GaBiS$_3$ (P2$_1$/m) | PBEsol | static dielectric constant 18
YLiTe$_2$ (P-3m1) | SG4 | static dielectric constant 20
Zn$_3$TeS$_2$ (I2$_1$2$_1$2$_1$), +2% biaxial strain in the (001) plane | r2SCAN | static dielectric constant 17
AlIrZrMg (F-43m) | PBEsol | static dielectric constant 37